Within HSE06 hybrid DFT, HfCa4N4 (Cmcm) is found to have a calculated band-gap energy of 2.51 eV. Within the study of doping limits (r2SCAN, against HSE06's band edges), Be8Se3S5 (P3m1) is found to have a p-type Fermi-level pinning energy above the valence-band maximum of -1.05 eV and an n-type pinning energy below the CBM of 0.98 eV. Zn2Ru4Si3 (R-3m) was studied in r2SCAN meta-GGA, where its ΔEf equals -0.39 eV atom⁻¹. Within r2SCAN meta-GGA, AgPrSe2 (P2_1/c) is found to have a ΔEf of -1.43 eV atom⁻¹.